Formula, Space group, Case, Functional, Remark, Result
ordered Hf0.5Zr0.5O2, Pc, "oxygen-site carbon neighboring hafnium-site yttrium (C_O–Y_Hf), polar orthorhombic phase, Hf and Zr in alternate (001) planes, charge 0, spin 1/2, on the O site with 2 Hf and 2 Zr at a mean 2.19 Å, about C1 symmetry, nucleus: O with 2 Zr at 2.03 to 2.17 Å and 1 Hf at 2.11 Å, 2.69 Å from the atom with the most spin", r²SCAN on HSE06 geometries, this charge is never the stable one; in a test radical the isotropic part was over 25% off the all-electron value, "¹⁷O A_iso -14.3 MHz; axial component of the ¹⁷O hyperfine tensor, (A∥ − A_iso)/2 -5.39 MHz"
MgO, -, "magnesium-site aluminum neighboring magnesium-site boron (Al_Mg–B_Mg), charge +1, spin 1/2, about Cs symmetry, nucleus: O with 1 B at 1.53 Å and 5 Mg at 2.09 to 2.39 Å, 1.53 Å from the atom with the most spin, mean of 2 alike", PBEsol on HSE06 geometries, -, "¹⁷O A_iso -73.7 MHz; axial component of the ¹⁷O hyperfine tensor, (A∥ − A_iso)/2 -4.85 MHz; electric quadrupole interaction constant eQV_zz/h of O-17 -4.19 MHz; ∫(ρ↑ − ρ↓) dV over the atom's Voronoi cell 0.041 electrons"